compound	case	method	remark	result
chlorinated monoclinic HfO2(-111), with 2.3 terminal Cl and 6.9 bridging Cl per nm²	recoil ejection of Cl from the surface, Cl bonded to 2 Hf atoms of the slab and 0.69 Å lower than the highest atom, initial velocity along the outward normal, 1.31 nm² supercell, T = 0 K	r2SCAN+rVV10 on r2SCAN geometries	not checked against measurements	frozen-atom removal energy (to take neutral Cl far away with every atom frozen) 5.54 eV
In(NMe2)3 adsorbed on hydroxylated β-Ga2O3(010), with 5.8 terminal OH and 5.8 bridging OH per nm²	coverage 0.73 per nm², reacted: InC6H20N3 (with H2 from the surface, on O)	HSE06-D3//r2SCAN+rVV10	not checked against measurements; counts from the monomer, though the vapour can be largely dimers; other products may be lower	reactive adsorption energy from the gas (negative if exothermic) -3.53 eV
baddeleyite (ZrO$_2$)	oxygen divacancy, most stable geometry for each charge state	HSE06	not checked against measurements	lowest principal value of the elastic dipole (positive if it expands the crystal) (charge 0) -4.0 eV; middle principal value of the elastic dipole (positive if it expands the crystal) (charge 0) 0.1 eV; highest principal value of the elastic dipole (positive if it expands the crystal) (charge 0) 1.3 eV
gaseous Cu(acac)2⁺	triplet, cation of: bis(acetylacetonato)copper	ωB97M-V//ωB97X-D3(BJ)	the singlet is spin-contaminated, so the true gap is probably about twice this; a ground state's spin is unsure	electronic energy of the singlet relative to the triplet 0.02 eV
gaseous SnCl3(StBu)⁻	doublet, anion of: (tert-butanethiolato)trichlorotin	ωB97X-D3(BJ)	-	highest Hirshfeld spin population on one Cl atom 0.20; Hirshfeld spin population on the tert-butanethiolato ligand 0.11
first intermediate in the aqueous cleavage of the Si-N bond of Si(OH)3-NHBH2 (a cluster model of SiBN) by HF with H3O⁺	3 further explicit waters, etchant at 1 mol/L, its parts already together, associative path; at this point: adduct	ωB97M-V/SMD//B3LYP-D4	-	Si-N Wiberg bond order (bond to the leaving group) 0.68; intrinsic atomic orbital charge on the central Si 1.91 e; intrinsic atomic orbital charge on the leaving N -0.96 e; Si-F Wiberg bond order (new bond) 0.53
gas-phase dissociative ionization e⁻ + Cu(NMe2) → Cu + NMe2⁺ + 2 e⁻	-	ωB97M-V//ωB97X-D3(BJ)	not checked against measurements; unsure, as CCSD(T) disagrees; a ground state's spin is unsure; the ion is taken intact, though it has a lower isomer	thermochemical threshold energy at 0 K 10.69 eV
OH-terminated 4H-SiC(0001) (one OH per surface Si atom)	MoCl5 adsorbed, cell footprint 0.98 nm², gas pressure set to 10 Pa	transition-state theory on rev-vdW-DF2//r2SCAN+rVV10	not checked against measurements; on the hexagonally stacked one of this polytype's two terraces	log10 of the equilibrium fractional coverage by the intact molecule, ignoring reactions (250 °C) -10.0